First-principles data

hybrid DFT (HSE06) run on monoclinic zirconium oxide in P2₁/c, No. 14, Ge_Zr–Si_Zr (remark: some electrons of Ge_Zr–Si_Zr(-4) may be the host's own; a level of Ge_Zr–Si_Zr may be missing) finished: metastable (−3/−4) thermodynamic transition level above the valence band edge = 5.15 eV, metastable (−3/−4) thermodynamic transition level below the conduction band edge = 0.13 eV
r²SCAN+rVV10 with HSE06 band edges run on BeTe(110)/Bi₂Te₃(0001) stack finished: valence band offset (BeTe relative to Bi₂Te₃) = 0.00 eV, conduction band offset (BeTe relative to Bi₂Te₃) = 2.30 eV